Calculated properties

| Formula | Space group | Case | Functional | Remark | Result |
|---|---|---|---|---|---|
| gas-phase electron-impact dissociative ionization CF3I + e⁻ → I⁺ + CF3 + 2e⁻ | - | - | ωB97M-V//ωB97X-D3(BJ) | - | thermodynamic threshold (T = 0 K) 12.59 eV |
| OH-terminated α-cristobalite SiO2(101) bearing 4.9 single Si–OH groups per square nanometer | - | C atom (in C2F3O2; bonded to 3 F and C) of the adsorbed product of the step OH* + CF3COOH → O2CCF3* + H2O, adsorbate coverage of 0.61 per nm² | PBEsol ΔSCF on r²SCAN+rVV10 geometries | not checked against measurements; the product may have lower forms | ΔE_B(C 1s) relative to C coordinated by 3 F and one C in CF3COOH gas -0.68 eV |
| AlH2 adsorbed on Al3Sc(111) exposing both Al and Sc atoms | - | - | rev-vdW-DF2 | this method missed its lab check; some starts fell apart, so it may be short-lived | E_form (ref. Al(s), H2(g)) -0.49 eV |
| oxidative addition (OA) saddle point of the gas-phase reaction W(CO)5 + HCl → WHCl(CO)5 | - | on the singlet potential energy surface | ωB97X-D3(BJ) | - | magnitude of ν_imag 864 cm-1; net Hirshfeld charge on the first reactant moiety 0.10 e |
| gaseous ZnEt2(OH2) | - | name: aquadiethylzinc | ωB97M-V//ωB97X-D3(BJ) | the ion is at best metastable | Zn 4s character of the added electron's orbital in the dissociated anion 30 %; C 2p character of the added electron's orbital in the dissociated anion 14 %; H 1s character of the added electron's orbital in the dissociated anion 9 %; C 2s character of the added electron's orbital in the dissociated anion 7 %; excess-electron orbital weight outside the occupied shells of the isolated atoms (dissociated anion) 37 %; excess-electron orbital RMS radius, dissociated anion 2.6 angstrom |
| CH2C on Si-terminated MnP-type RhSi(011), axes b < a < c | - | - | optB88-vdW//rev-vdW-DF2 | the same calculation in rev-vdW-DF2 missed its lab check | formation energy (reference species: CH4(g), H2(g)) 2.83 eV |
| otherwise H-covered Si(110) | - | band of the Si-H stretch of SiH3 bonded to Ge (one mode per cell) at the reacting site before the step SiH3* → SiH* + H2(g) (at two bonded surface atoms (Ge-SiH3 and Ge-H)), 1.3 nm² cell | r²SCAN+rVV10 | not checked against measurements; this method's intensities are noisy on Si and Ge, and weak ones by twofold or more | infrared band strength per cell for out-of-plane polarisation 0.1 km/mol |
| NaTl-type LiZn | Fd-3m | - | LAK | not checked against measurements | total Fermi surface area, summed over both spins 36.3 Å⁻²; average carrier speed at the Fermi level 11.6 ×10⁵ m/s; DOS at E_F 0.286 states/(eV atom) |